{"compound": "single Cs atom on S-deficient freestanding monolayer 1H-TaS2, one S atom removed from the top surface", "method": "RPBE on rev-vdW-DF2 geometries", "remark": "not checked against measurements", "barrier to pass through the sheet from where it lands (from above) [eV]": 8.69, "barrier to pass through the sheet from where it lands (from below) [eV]": 8.68}
{"compound": "one W atom on free-standing graphene with a single C vacancy, at 4% biaxial tension", "method": "rev-vdW-DF2 on r²SCAN+rVV10 geometries", "remark": "not checked against measurements; leaving the opening costs more", "barrier to pass through the sheet from where it lands [eV]": 2.71}